Formula	Symmetry	Case	Method	Remark	Result	experiment
rhombohedral NbMoS₄	R3m, #160	at 4.5 GPa	r2SCAN+D3(BJ)	-	volumetric strain -6.977 %	-
trigonal Ag₈CuBi₃	P3m1, #156	-	MS-B86bl	-	formation enthalpy 0.2 eV per atom	-
rhombohedral CdAl₄Sb₄Se	R3m, #160	under uniaxial strain of +2.4% in the [112̄0] direction, other dimensions fixed	PBEsol	-	electron band mass 0.09 mₑ	-
rhombohedral CsClF₆	R3̄, #148	-	PBEsol	-	formation enthalpy -1.3 eV per atom	-
Bi2GeO5	Cmc21	-	TASK	-	calculated smallest direct gap 4.042 eV	Bi2GeO5 (orthorhombic, Cmc21): optical gap 3.35 eV (powder, nanostructure, from absorption edge near 370 nm, nanosheet microflowers, UV-vis diffuse reflectance)
tetragonal Ca₄Hf₃O₁₀	I4/mmm, #139	-	PBEsol	-	volume 14 Å³/atom	-
rhombohedral Ga₃AlBSb₅	R3m, #160	-	r²SCAN	-	formation enthalpy 0.0 eV per atom	-
orthorhombic elemental fluorine (F)	Fmmm, #69	at 4 GPa	rev-vdW-DF2	doubtful	direction-averaged hole mass mh (harmonic mean) 2.065 mₑ	-
trigonal NaCaSbCl₆	P312, #149	-	r²SCAN	-	elastic stiffness constant C13 13.99 GPa; elastic stiffness constant C33 24.14 GPa; elastic stiffness constant C44 9.16 GPa; Poisson's ratio (Voigt–Reuss–Hill average) 0.314; polycrystalline P-wave velocity 3.548 km/s; speed of sound (shear waves, polycrystal) 1.848 km/s	-
monoclinic diindium trioxide (In₂O₃)	C2/m, #12	-	r²SCAN	-	theoretical density 7.486 g cm⁻³; nearest-neighbor distance averaged over all atoms 2.139 Å; unit-cell edge length a 13.70 Å; b-axis length 3.310 Å; lattice parameter c 8.315 Å; conventional unit cell angle β 101.5 deg	In2O3 (Ia-3): density 7.2 g/cm³
monoclinic NaSnF₂I	P2₁/m, #11	-	PET-MAD-S 1.6 (machine-learned potential)	-	formation enthalpy -2.1 eV per atom	-
rhombohedral KLiNb₂S₆	R3, #146	-	PBEsol	-	compression modulus 24 GPa	-
rhombohedral BeCd₃S₂Te₂	R3m, #160	-	r²SCAN	-	frequency of the lowest Γ-point optical mode (negative values denote imaginary frequencies) 23.75 cm⁻¹	-
MgTiCl6	P-3	-	r²SCAN	-	calculated bandgap 2.1 eV	-
monoclinic In₂Ga₃P₄Sb	Cm, #8	uniaxially strained by +2.4% along [010]	PBEsol	-	direction-averaged hole mass mh (harmonic mean) 0.137 mₑ; energy relative to the unstrained structure 3.980 meV/atom; σ_uniaxial (tensile > 0) 2.280 GPa	-
tetragonal Y₂IrCo	P4/mmm, #123	-	revTPSS	-	magnetization M 0.1 μ_B/atom	-